Calculated properties

When Rb3AuI2 (Immm) is calculated with PET-OMAD-S (machine-learned potential), the GH is 4.91 GPa, the aggregate Young's modulus Y (VRH) is 12.80 GPa, the νH is 0.305, the longitudinal wave velocity of the polycrystalline aggregate is 2.026 km/s, the S-wave velocity of the polycrystalline material is 1.073 km/s and the Debye temperature (elastic) is 99.71 K. When monoclinic Ni₂Pt₂Mo (C2/m, #12) is calculated with SevenNet-0 (machine-learned potential) (remark: doubtful: it relaxed to a cell whose proportions differ from the given one's by over 8%), the GH is 48.93 GPa, the aggregate Young's modulus Y (VRH) is 137.2 GPa, the νH is 0.402, the longitudinal wave velocity of the polycrystalline aggregate is 4.493 km/s, the S-wave velocity of the polycrystalline material is 1.822 km/s and the Debye temperature (elastic) is 257.4 K. We ran PET-OMAD-S (machine-learned potential) on V4TiC4 (I4/m) and found that its GH is 152.5 GPa, its aggregate Young's modulus Y (VRH) is 377.8 GPa, its elastic constant C11 is 469.1 GPa, its elastic constant C12 is 121.5 GPa, its elastic constant C13 is 106.3 GPa and its elastic constant C33 is 565.5 GPa. When Ta3Ni (Pm-3n) is calculated with DFT (PBEsol), the GH is 102.8 GPa, the aggregate Young's modulus Y (VRH) is 266.5 GPa, the elastic constant C11 is 437.2 GPa, the elastic constant C12 is 108.8 GPa, the elastic constant C44 is 74.38 GPa and the maximum zone-centre phonon frequency ω_max of the modelled cell is 271.4 cm⁻¹. We ran PET-MAD-S 1.6 (machine-learned potential) on rhombohedral BaNa₄P₂ (R3̄m, #166) and found that its GH is 20.74 GPa, its aggregate Young's modulus Y (VRH) is 50.89 GPa, its elastic constant C11 is 67.86 GPa, its elastic constant C12 is 22.14 GPa, its elastic constant C13 is 11.87 GPa and its elastic constant C33 is 55.28 GPa. We ran PET-OMAD-S (machine-learned potential) on rhombohedral HfLu₂MgO₆ (R3̄, #148) and found that its GH is 84.30 GPa, its aggregate Young's modulus Y (VRH) is 207.1 GPa, its elastic constant C11 is 282.9 GPa, its elastic constant C12 is 116.2 GPa, its elastic constant C13 is 34.82 GPa and its elastic constant C33 is 230.2 GPa. We ran PET-OMat-S (machine-learned potential) on tetragonal Ni₄VNb₃ (I4mm, #107) and found that its GH is 47.14 GPa, its aggregate Young's modulus Y (VRH) is 130.1 GPa, its maximum zone-centre phonon frequency ω_max of the modelled cell is 258.5 cm⁻¹, its enthalpy of mixing ΔH_mix from the P4/nmm end members NbNi and VNi is 21.61 meV per atom, its νH is 0.380 and its longitudinal wave velocity of the polycrystalline aggregate is 5.412 km/s. When CrCu2Pd (P4/mmm) is calculated with MACE-MPA-0 (machine-learned potential), the GH is 55.66 GPa, the aggregate Young's modulus Y (VRH) is 146.8 GPa, the elastic constant C11 is 180.1 GPa, the elastic constant C12 is 118.8 GPa, the elastic constant C13 is 111.0 GPa and the elastic constant C33 is 170.9 GPa.